Simulation summary

The reaction O-H* + SnBr4 → O-SnBr3* + HBr (first ligand exchange) on bixbyite-structure In2O3(111) surface hydroxylated with 3.4 bridge-bonded OH per nm² (1.78 nm² surface cell) was studied in ωB97M-V//r2SCAN+rVV10 (remark: not checked against measurements), where its E_ads of the unreacted molecule (negative = bound) equals -1.81 eV, its reaction energy after desorption of the gaseous product, relative to the separated reactants equals -0.04 eV, its energy of reaction from isolated reactants to isolated products, at the best site identified equals -0.40 eV, its E(adsorbed products) − E(separated reactants), before desorption equals -0.44 eV and its energy of desorption of the gaseous product equals 0.40 eV. P21/c ZrO2 co-doped with 3.12% La on the cation sublattice and 1.56% H on the anion sublattice (fully relaxed Zr31LaO63H supercell, one special quasi-random structure) was studied in HSE06 (remark: not checked against measurements), where its average high-frequency dielectric constant ε∞ equals 4.51. The reaction La(Me2amd)3* → La vacancy + La(Me2amd)3(g) (Me2amd = N,N'-dimethylacetamidinate) at a top La atom (originally bonded to 8 Cl) on LaCl3 (10-10) surface (1.96 nm² surface cell) was studied in rev-vdW-DF2//r2SCAN+rVV10 (remark: not checked against measurements; a state may be metastable), where its etch product desorption energy equals 3.71 eV. Within HSE06-D3(BJ)//r2SCAN+rVV10, the reaction O-H* + Ga2Cl6 → O-Ga2Cl5* + HCl (first ligand exchange) on (0001)-oriented α-Al2O3 with a hydroxylated surface, 15.3 bridge-bonded OH per nm² (1.37 nm² surface cell) (remark: r2SCAN+rVV10 missed its lab check on barriers; a barrierless path may exist; a higher saddle may lie on the way) is found to have an activation barrier relative to the adsorbed state of 1.23 eV and a relative energy of the transition state (zero = separated reactants) of -1.49 eV.